Computed values

NaGa(SeO3)2 (space group Pnma) | r2SCAN + spin-orbit coupling | valence spin splitting: 0.00 meV | valence spin splitting coefficient α: 0.00 eV Å | conduction spin splitting: 0.00 meV | conduction spin splitting coefficient α: 0.00 eV Å
Cu₂ZrTeS₂ (space group C2/m, no. 12) | r2SCAN + spin-orbit coupling | valence spin splitting: 0.00 meV | valence spin splitting coefficient α: 0.00 eV Å | conduction spin splitting: 0.00 meV | conduction spin splitting coefficient α: 0.00 eV Å
Tl₂HgBr₈ (space group C2/m, no. 12) | r2SCAN + spin-orbit coupling | valence spin splitting: 0.00 meV | valence spin splitting coefficient α: 0.00 eV Å | conduction spin splitting: 0.00 meV | conduction spin splitting coefficient α: 0.00 eV Å
Cs2Pt(IO3)6 (space group R-3) | r2SCAN + spin-orbit coupling | valence spin splitting: 0.00 meV | valence spin splitting coefficient α: 0.00 eV Å | conduction spin splitting: 0.00 meV | conduction spin splitting coefficient α: 0.00 eV Å
BaSb₂Te₄ (space group Fdd2, no. 43) | r2SCAN + spin-orbit coupling | valence spin splitting: 1 meV | conduction spin splitting: 130 meV
C₁₀H₁₂N₈S₂Zn (space group C2/c, no. 15) | r2SCAN + spin-orbit coupling | valence spin splitting: 0.00 meV | valence spin splitting coefficient α: 0.00 eV Å | conduction spin splitting: 0.00 meV | conduction spin splitting coefficient α: 0.00 eV Å
RaPa₂S₆ (space group P3̄1m, no. 162) | r2SCAN + spin-orbit coupling | valence spin splitting: 0.00 meV | valence spin splitting coefficient α: 0.00 eV Å | conduction spin splitting: 0.00 meV | conduction spin splitting coefficient α: 0.00 eV Å
CsTlW₂O₈ (space group P3̄m1, no. 164) | r2SCAN + spin-orbit coupling | valence spin splitting: 0.00 meV | valence spin splitting coefficient α: 0.00 eV Å | conduction spin splitting: 0.00 meV | conduction spin splitting coefficient α: 0.00 eV Å
C₁₅H₁₀N₄O₂ (space group P1̄, no. 2) | r2SCAN + spin-orbit coupling | valence spin splitting: 0.00 meV | valence spin splitting coefficient α: 0.00 eV Å | conduction spin splitting: 0.00 meV | conduction spin splitting coefficient α: 0.00 eV Å
NaLiGeSe₃ (space group Cmcm, no. 63) | r2SCAN + spin-orbit coupling | valence spin splitting: 0.00 meV | valence spin splitting coefficient α: 0.00 eV Å | conduction spin splitting: 0.00 meV | conduction spin splitting coefficient α: 0.00 eV Å
beta-lead orthovanadate | r2SCAN + spin-orbit coupling | valence spin splitting: 0.00 meV | valence spin splitting coefficient α: 0.00 eV Å | conduction spin splitting: 0.00 meV | conduction spin splitting coefficient α: 0.00 eV Å
C₁₂H₁₄O₂ (space group P1̄, no. 2) | r2SCAN + spin-orbit coupling | valence spin splitting: 0.00 meV | valence spin splitting coefficient α: 0.00 eV Å | conduction spin splitting: 0.00 meV | conduction spin splitting coefficient α: 0.00 eV Å
Pb(SH)Br (space group C2/m, no. 12) | r2SCAN + spin-orbit coupling | valence spin splitting: 0.00 meV | valence spin splitting coefficient α: 0.00 eV Å | conduction spin splitting: 0.00 meV | conduction spin splitting coefficient α: 0.00 eV Å
Ra₃Ti₂O₇ (space group I4/mmm, no. 139) | r2SCAN + spin-orbit coupling | valence spin splitting: 0.00 meV | valence spin splitting coefficient α: 0.00 eV Å | conduction spin splitting: 0.00 meV | conduction spin splitting coefficient α: 0.00 eV Å
TlLa₂ScO₆ (space group P2₁/c, no. 14) | r2SCAN + spin-orbit coupling | valence spin splitting: 0.00 meV | valence spin splitting coefficient α: 0.00 eV Å | conduction spin splitting: 0.00 meV | conduction spin splitting coefficient α: 0.00 eV Å
CePN₃ (space group Cmcm, no. 63) | r2SCAN + spin-orbit coupling | valence spin splitting: 0.00 meV | valence spin splitting coefficient α: 0.00 eV Å | conduction spin splitting: 0.00 meV | conduction spin splitting coefficient α: 0.00 eV Å